Calculated properties

Within r2SCAN meta-GGA, Ru$_4$Ni$_5$ (I4/m) is found to have a density of states within about 0.2 eV of the Fermi level of 1.219 states/eV per atom, a spin polarisation near the Fermi level of -31.65 % and a largest spin moment on one atom of 0.822 μB.
Al$_4$BP$_5$ (I-4m2) was studied in GGA-PBEsol, where its elastic constant C13 equals 70.66 GPa, its elastic constant C33 equals 166.8 GPa, its elastic constant C44 equals 63.58 GPa, its Poisson's ratio (Hill average) equals 0.271, its Vickers hardness (empirical estimate) equals 7.843 GPa and its longitudinal speed of sound in a polycrystal equals 8.212 km/s.
Zr$_2$HgAl (Cmmm) was studied in GGA-PBEsol, where its volume equals 19.6 Å³/atom.
Within r2SCAN meta-GGA, Cd$_4$SnSe$_5$ (I4/mmm) is found to have a density of 6.705 g/cm³, a mean distance to the nearest neighbour of 2.833 Å, a lattice constant a of 4.077 Å, a lattice constant c of 28.70 Å and a mean distance from the Se site to its 6 nearest neighbours of 2.879 Å.